sublimation Hf2(C7H17N2O)2(OEt)6(s) → Hf2(C7H17N2O)2(OEt)6(g) (C7H17N2O has SMILES CN(C)CC([O-])CN(C)C), molecular crystal, space group P-1, 2 formula units per primitive cell, hypothetical packing copied from the Ti analogue, an ordered model of a disordered crystal by rev-vdW-DF2 (remark: this method missed its lab check on differences between like compounds; this functional's sublimation energies depend on the pseudopotentials) -> static sublimation energy (no vibrations) 196.6 kJ/mol, sublimation enthalpy at 298 K (estimated as the static energy minus 2RT) 191.6 kJ/mol, energy to separate the crystal into unrelaxed molecules 206.7 kJ/mol, energy change of a free molecule on relaxing from its shape in the crystal -10.2 kJ/mol
solid Mo(C5H8N2)(CO)5 (C5H8N2 has SMILES Cn1[c-][n+](C)cc1), molecular crystal, space group Cc, 4 formula units per primitive cell, hypothetical packing copied from the Cr analogue by r²SCAN+rVV10//rev-vdW-DF2 (remark: the same calculation in rev-vdW-DF2 missed its lab check on differences between like compounds) -> static sublimation energy (no vibrations) 120.5 kJ/mol, sublimation enthalpy at 298 K 115.1 kJ/mol
solid Pb(C14H24P)2 (C14H24P has SMILES Cc1c(C(C)(C)C)[p-]c(C(C)(C)C)c1C), molecular crystal, space group P21/c, 4 formula units per primitive cell by r²SCAN-D4//rev-vdW-DF2 (remark: the same calculation in rev-vdW-DF2 missed its lab check on differences between like compounds) -> static sublimation energy (no vibrations) 135.1 kJ/mol, sublimation enthalpy at 298 K (estimated as the static energy minus 2RT) 130.2 kJ/mol, D4 dispersion part of the static sublimation energy 103.8 kJ/mol